{"formula": "MnPd2Au", "sg": "P4/mmm", "xc": "DFT (PBEsol)", "resistivity ρ_a at room temperature [micro-ohm cm]": 3.7, "resistivity parallel to c at room temperature [micro-ohm cm]": 3.6}
{"formula": "RuSn2", "sg": "I4/mcm", "xc": "r2SCAN meta-GGA", "resistivity ρ_a at room temperature [micro-ohm cm]": 16, "resistivity parallel to c at room temperature [micro-ohm cm]": 31}
{"formula": "CaLaCuSi3", "sg": "Fmmm", "xc": "r2SCAN meta-GGA", "resistivity ρ_a at room temperature [micro-ohm cm]": 44, "ρ_b(300 K) [micro-ohm cm]": 92, "resistivity parallel to c at room temperature [micro-ohm cm]": 32}
{"formula": "YHf2N3", "sg": "P-3m1", "xc": "r2SCAN meta-GGA", "resistivity ρ_a at room temperature [micro-ohm cm]": 15, "resistivity parallel to c at room temperature [micro-ohm cm]": 15}
{"formula": "SrRhGa4", "sg": "Pmma", "xc": "r2SCAN meta-GGA", "resistivity ρ_a at room temperature [micro-ohm cm]": 35, "ρ_b(300 K) [micro-ohm cm]": 24, "resistivity parallel to c at room temperature [micro-ohm cm]": 46}
{"formula": "Ba4PtGa3", "sg": "Pmm2", "xc": "PBEsol + SOC", "resistivity ρ_a at room temperature [micro-ohm cm]": 120, "ρ_b(300 K) [micro-ohm cm]": 220, "resistivity parallel to c at room temperature [micro-ohm cm]": 390}
{"formula": "Sc4RuPd3", "sg": "P4/mmm", "xc": "r2SCAN meta-GGA", "resistivity ρ_a at room temperature [micro-ohm cm]": 11, "resistivity parallel to c at room temperature [micro-ohm cm]": 7.8}
{"formula": "Nb3Te4", "sg": "P63/m", "xc": "r2SCAN meta-GGA", "resistivity ρ_a at room temperature [micro-ohm cm]": 3300, "resistivity parallel to c at room temperature [micro-ohm cm]": 170}
{"formula": "Hf6NiSb2", "sg": "P-62m", "xc": "r2SCAN meta-GGA", "resistivity ρ_a at room temperature [micro-ohm cm]": 200, "resistivity parallel to c at room temperature [micro-ohm cm]": 18}
{"formula": "Ca2NiGa", "sg": "R3m", "xc": "r2SCAN meta-GGA", "resistivity ρ_a at room temperature [micro-ohm cm]": 24, "resistivity parallel to c at room temperature [micro-ohm cm]": 27}
{"formula": "SrCu2Si2", "sg": "I4/mmm", "xc": "r2SCAN meta-GGA", "resistivity ρ_a at room temperature [micro-ohm cm]": 12, "resistivity parallel to c at room temperature [micro-ohm cm]": 7.8}
{"formula": "LuCoC2", "sg": "Amm2", "xc": "r2SCAN meta-GGA", "resistivity ρ_a at room temperature [micro-ohm cm]": 27, "ρ_b(300 K) [micro-ohm cm]": 77, "resistivity parallel to c at room temperature [micro-ohm cm]": 51}
{"formula": "LaPtAuGa2", "sg": "P4/nmm", "xc": "r2SCAN meta-GGA", "resistivity ρ_a at room temperature [micro-ohm cm]": 32, "resistivity parallel to c at room temperature [micro-ohm cm]": 110}
{"formula": "Y2CuAuAl6", "sg": "P4mm", "xc": "PBEsol + SOC", "resistivity ρ_a at room temperature [micro-ohm cm]": 14, "resistivity parallel to c at room temperature [micro-ohm cm]": 33}
{"formula": "NbNiAs2", "sg": "Pnma", "xc": "r2SCAN meta-GGA", "resistivity ρ_a at room temperature [micro-ohm cm]": 44, "ρ_b(300 K) [micro-ohm cm]": 42, "resistivity parallel to c at room temperature [micro-ohm cm]": 65}
{"formula": "HfCu2P2", "sg": "P-3m1", "xc": "r2SCAN meta-GGA", "resistivity ρ_a at room temperature [micro-ohm cm]": 29, "resistivity parallel to c at room temperature [micro-ohm cm]": 19}